Computed values

[r²SCAN] tetragonal Li3Zn4NbSe4S4 (P-4, #81), Cu_{i} (remark: with one Li atom pushed out of its site, may include the filling of a band): Eb of one added Cu atom = -0.37 eV
[r²SCAN] rhombohedral Na2ScIO6 (R-3, #148): total magnetic moment per atom = 0.00 Bohr magnetons per atom
[r²SCAN] Ni4Ga2Ge5 (R-3m): formation energy = -0.20 eV/atom
[HSE] tetragonal InAlSi2Se4S2 (I4/mcm, #140): calculated band gap = 1.75 eV
[HSE] tetragonal Ca3V2H4Si2O8 (I-42d, #122): calculated band gap = 3.46 eV
[r²SCAN] CaSc4InN3 (Cmcm), (010) surface: WF = 2.41 eV
[r²SCAN] trigonal NiAu2Sn6 (P-3m1, #164): formation energy = -0.05 eV/atom
[r2SCAN+rVV10] monoclinic B2SO6 (P21/c, #14): bulk elastic modulus = 37 GPa
[r²SCAN] A15 Nb3Sb: formation energy = -0.36 eV/atom
[a fit to the RPA's screening (on r2SCAN's bands)] Ca2WTeO8 (P2/c): range-separation parameter = 1.42 Å⁻¹
[r²SCAN] monoclinic CuGe7V8O32 (Cm, #8): calculated band gap = 0.66 eV
[r2SCAN+rVV10] orthorhombic SrCaI4 (1 0 1) (P212121, #19): surface energy γ = 0.24 J/m²
[r²SCAN] monoclinic NaCaBiMoO6 (0 0 1) (P21, #4): surface energy γ = 0.42 J/m²
[r²SCAN] triclinic Bi16AuZr15O56 (P1, #1): ρ_calc = 7.38 g/cm3, formation energy ΔEcp relative to the most competing phases = 46 meV atom⁻¹, cohesion energy = 5.69 eV/atom
[r²SCAN] hexagonal La6PtGa2 (P-62m, #189): G = 13 GPa, E-modulus = 35 GPa
[r²SCAN] Ta29AsN50 (Cm), (130) surface: surface energy γ = 1.55 J/m²
[r²SCAN] cubic Ti7TaC8 (Fm-3m, #225): ρ_calc = 6.19 g/cm3, formation energy ΔEcp relative to the most competing phases = -2 meV atom⁻¹, cohesion energy = 7.33 eV/atom, density of states at the Fermi level = 0.17 per eV per atom
[r²SCAN] BaFe4Sb12 (Im-3), (100) surface (remark: on the BaSb4 side of (100), O next to Ba and Sb, H to Sb): dissociative chemisorption energy of H2O with fragments on neighbouring sites at the r²SCAN level = -0.13 eV
[r²SCAN] orthorhombic Sc2ZrNi4Si4 (Immm, #71): V/N = 14.0 Å3/atom
[r²SCAN] YZrGe2 (P21/m): calculated band gap = 0.00 eV
[r²SCAN] CoAg6Al2 (I4/mmm): V/N = 15.7 Å3/atom
[r2SCAN+rVV10] monoclinic InSbO2F4 (P21/c, #14): formation energy = -2.20 eV/atom
[HSE06, as a correction to r2SCAN] pyrochlore La2Hf2O7 (Fd-3m), (110) surface: electron affinity (EA) from the HSE06 hybrid functional = 0.72 eV, HSE06 E_vac − E_VBM at the most stable surface = 6.67 eV
[HSE] anticotunnite dimagnesium germanide: calculated band gap = 0.00 eV [experimental value: Mg2Ge (CaF2 type, Fm-3m): band gap = 0.57 eV (indirect, optical)]